Calculated properties

DFT-PBEsol gives WV2C (space group Cmcm) a RI at 193 nm of 1.768.
DFT (LDA) gives tetragonal Cd₃NbAu₄ (space group P4/mmm, no. 123) (lattice parameters set to Mg₃NbAu₄ values) a calculated band gap E_g of 0.00 eV.